1. polar orthorhombic (Pca21) HfO2 with Sc on 6.25% of the cation sites and compensating vacancies on 1.56% of the O sites, (111) film at -3% biaxial strain, one quasi-random Hf30Sc2O63 cell, uniform polarization reversal with oxygen crossing the cation planes, through Pbcm: DFT-PBEsol (remark: not checked against measurements) switching barrier Eb 135.9 meV per formula unit, ΔE between final and initial polarization states, E_final − E_initial, with dopants kept on their original sites 9.7 meV per formula unit, c-axis spontaneous polarization, half the polarization change on switching 67.3 μC/cm2
2. wurtzite Al0.75Sc0.25N with Zr on 6.25% of the cation sites and compensating vacancies on 2.08% of the cation sites, (0001) film at -3% biaxial strain, one quasi-random Al32Sc12Zr3N48 cell, lowest unconstrained path found for polarization reversal in 48 formula units: DFT-r2SCAN (remark: not checked against measurements) switching barrier Eb 71.5 meV per formula unit
3. polar orthorhombic (Pca21) ZrO2 with Ti on 12.5% of the cation sites, (111) film, -2% biaxial strain, Zr28Ti4O64 SQS cell, homogeneous polarization switching via the tetragonal phase: DFT-r2SCAN (remark: not checked against measurements; the tetragonal structure is distorted) switching barrier Eb 20.0 meV per formula unit, ΔE between final and initial polarization states, E_final − E_initial, with dopants kept on their original sites -3.2 meV per formula unit, c-axis spontaneous polarization, half the polarization change on switching 53.1 μC/cm2
4. wurtzite GaN with Ca on 16.7% of the cation sites and Ti on 16.7% of the cation sites, (0001) film at +2% biaxial strain, one quasi-random Ga32Ca8Ti8N48 cell, lowest unconstrained path found for polarization reversal in 48 formula units: DFT-r2SCAN (remark: not checked against measurements) switching barrier Eb 70.7 meV per formula unit